Computed values

According to HSE12s, RbAuS2 (100) (P4/mbm) (15.3 Å film) has an E_vac − E_CBM of 4.2 eV.
At the vdW-DF2 level, a 2D sheet of ordered InSe0.75S0.25 (P2/m) (2 layers) shows an E_vac − E_CBM of 5.0 eV.
At the DFT-PBEsol level, CsRbPdS2 (100) (Imm2) (11.0 Å film) shows an E_vac − E_CBM of 2.2 eV.
At the DFT-PBEsol level, ordered In0.5Al0.5Se (010) (P-1) (20.2 Å film) shows an E_vac − E_CBM of 4.2 eV.